| formula | space group | system | functional | result | experiment |
|---|---|---|---|---|---|
| Rb2AuGaH6 | Fm-3m | - | MS2 | DOS within ~0.2 eV of E$_F$ 0.143 states/eV per atom | - |
| magnesium difluoride (MgF$_2$) | Imma | input structure in space group C2/m | PBE | heat of formation -3.45 eV per atom | MgF2 (P42/mnm): formation enthalpy -3.883 eV/atom (298 K, fluorine bomb calorimetry) |
| PtCoGeSi | Pmn21 | - | LDA | V/N 13.6 Å3/atom | - |
| TaSnPt2Te8 | P2/m | - | r2SCAN+D3(BJ) | DOS within ~0.4 eV of E$_F$ 0.513 states/eV per atom | - |
| Ag$_2$Cd | I4/mmm | biaxial ε$_∥$ = -1.5%, (001) plane | WC | DOS within ~0.2 eV of E$_F$ 0.289 states/eV per atom | - |
| Ti3Ta3Al2C4 | P-3m1 | - | PET-MAD-S 1.6 (machine-learned potential) | lowest zone-centre optic mode frequency (negative when imaginary) 56.79 cm^-1 | - |
| RbV$_3$O$_8$ | P2$_1$/m | - | PBE+U | net magnetic moment μ 0.00 μ_B/atom | - |
| GeSi$_2$O$_6$ | C222 | biaxial ε$_∥$ = +3%, (010) plane | PBEsol | ΔE vs. the undeformed cell 13.96 meV/atom; half-trace of the in-plane stress tensor (compression negative) 5.299 GPa | - |
| defect chalcopyrite ZnGa2Se4 | I-4 | - | PET-MAD-S 1.6 (machine-learned potential) | V/N 24.3 Å3/atom | - |
| tetragonal platinum monosulfide | - | - | PBEsol | a 3.474 angstrom; c lattice constant 6.068 angstrom; ρ$_{calc}$ 10.30 g/cc; average nearest-neighbor distance ⟨d$_{NN}$⟩ 2.306 angstrom; shortest Pt nearest-neighbour distance 2.306 angstrom; first-shell Pt bond distance (max.) 2.306 angstrom | a = 3.47, c = 6.12 Å (cooperite), density 10.292 g/cm³ (cooperite, from unit cell) |
| GeSiO$_4$ | C2 | - | rigid-ion Morse (force field) | V/N 17.6 Å3/atom | - |
| SrCaTi$_2$O$_6$ | P4mm | - | PBEsol | lowest zone-centre optic mode frequency (negative when imaginary) -49.56 cm^-1; average high-frequency dielectric constant 6.014; direction-averaged n(0) 2.452; birefringence (n$_e$ − n$_o$) -0.084 | - |